Computed values

At the mBEEF level, Sr₂TiRuO₆ [P4/mmm, #123] (ordered, space group P4/mmm, 33% unlike pairs) (remark: doubtful: it includes the strain energy of another functional's geometry) shows an energy relative to the Fm-3m order of 26.92 meV/atom. At the r2SCAN0 level, Ba₂TiSnO₆ [P4/mmm, #123] (ordered, space group P4/mmm, 33% unlike pairs) (remark: doubtful: it includes the strain energy of another functional's geometry) shows an energy relative to the Fm-3m order of 11.48 meV/atom. At the SevenNet-l3i5 (machine-learned potential) level, Ba₂MnTeO₆ [P4/mmm, #123] (ordered, space group P4/mmm, 33% unlike pairs) shows an energy relative to the Fm-3m order of 107.7 meV/atom. According to GAM, Sr₂HgSn [Pm-3m, #221] (remark: doubtful: it includes the strain energy of another functional's geometry) has an energy relative to the Fm-3m order of 51.70 meV/atom. At the SevenNet-l3i5 (machine-learned potential) level, Hf₂Zr₆ON [P4/mmm, #123] (ordered, space group P4/mmm, 67% unlike pairs) shows an energy relative to the Fm-3m order of -5.774 meV/atom. According to GGA-PBEsol, ScAgIn₂ [P4/mmm, #123] (ordered, space group P4/mmm, 33% unlike pairs) (remark: doubtful: the cells may differ in a second way, such as a distortion that only some of them made, so their differences needn't come from the stated change) has an energy relative to the Fm-3m order of -25.94 meV/atom. At the mBEEF level, ordered Ca₃Sn₀.₅Si₀.₅O [P4/mmm, #123] (ordered, space group P4/mmm, 67% unlike pairs) shows an energy relative to the Fm-3m order of -2.297 meV/atom. According to OFR2, ScCu₂Zn [P4/mmm, #123] (ordered, space group P4/mmm, 67% unlike pairs) (remark: doubtful: it includes the strain energy of another functional's geometry) has an energy relative to the Fm-3m order of 152.5 meV/atom.